formula & method & remark & result \\
\hline
Cu on BP(110) & r2SCAN with HSE06 band edges & this method failed a lab check: a barrier's change between two contacts on one III–V crystal; this method failed a lab check: a barrier's change between two nitrides or other such compounds on Si or Ge & n-SBH 1.26 eV; p-SBH 0.685 eV \\
Na(110) on top of Sr-terminated orthorhombic perovskite-type SrHfO3(101) & r2SCAN+rVV10 with HSE06 band edges & - & n-SBH 1.86 eV \\
Pm-3n W(100) on P42/mnm MgF2(110) & r2SCAN+rVV10 with HSE06 band edges & this method failed a lab check: a barrier's change between two metals on one substrate & n-SBH 2.48 eV; p-SBH 7.16 eV \\
Ni(001) on top of B-type pentoxide-type Ta2O5(111) & r2SCAN+rVV10 with HSE06 band edges & - & n-SBH 1.07 eV \\
Os/InGaP2(110) & r2SCAN with HSE06 band edges & this method failed a lab check: a barrier's change between two contacts on one III–V crystal; this method failed a lab check: a barrier's change between two nitrides or other such compounds on Si or Ge & n-SBH 0.429 eV; p-SBH 1.30 eV \\
hexagonal Mg(10-10) contact on monoclinic TaON(100) & r2SCAN+rVV10 with HSE06 band edges & this method failed a lab check: a barrier's change between two metals on one substrate & n-SBH 0.404 eV; p-SBH 2.67 eV \\
orthorhombic PtSi(101) contact on rhombohedral InSe(0001) & r2SCAN+rVV10 with HSE06 band edges & this method failed a lab check: a barrier's change between two metals on one substrate & n-SBH 0.149 eV; p-SBH 0.975 eV \\
cubic CoSi2(111) contact on rhombohedral MgAl2Se4(0001) & r2SCAN+rVV10 with HSE06 band edges & this method failed a lab check: a barrier's change between two metals on one substrate & n-SBH 1.01 eV; p-SBH 0.952 eV \\